DFT results

| formula | space group | system | method | remark | result | experimental value |
|---|---|---|---|---|---|---|
| thortveitite-type In2Ge2O7 | - | - | DFT-PBEsol | - | computed smallest direct gap 1.562 eV | band gap = 4.43 eV |
| Pb | - | (0001)-cut slab, thickness of about 15 Å, with substitution of the outermost Pb by Sn | DFT-r2SCAN | - | work function 4.03 eV | - |
| WAl12(001) slab | Im-3 | slab thickness = 7.5 Å | DFT-PBE | - | work function 4.04 eV | - |
| IrCo6 | R-3 | - | PET-OMat-S (machine-learned potential) | - | energy of formation 0.03 eV/atom | - |
| MgSiO3(100) slab | C2/m | slab thickness = 20.7 Å | DFT-PBE | - | electron affinity 3.16 eV | - |
| CdPbSeTe(11-20) slab | P3m1 | slab thickness = 4.6 Å | PET-OMAD-S+D3(BJ) (machine-learned potential) | - | surface energy 0.35 J/m2 | - |
| MnCo2(0001) slab | P-3m1 | slab thickness = 6.0 Å | MEAM (force field) | - | surface energy 1.79 J/m2 | - |
| ordered In0.25Ga0.75Sb0.25P0.75 | R3m | - | DFT-PBE | doubtful: the gap is so narrow that the bands may be inverted | hole mass (harmonic mean over directions) 0.264 m_e | - |